Computed values

Within rev-vdW-DF2//r2SCAN+rVV10, the reaction C2H5S* + H2 → EtSH + H* at a full inhibitor layer of ethanethiol (bound by EtSH → C2H5S* + ½ H2; 5.0 per nm²) on TiN(100) (clean surface) (1.78 nm² surface unit cell) (remark: r2SCAN+rVV10 missed its lab check on layers' densities and losses; from a constrained structure, not a true saddle) is found to have an activation energy from the adsorbed state of 0.87 eV and a ΔETS (vs. separated reactants) of 0.86 eV.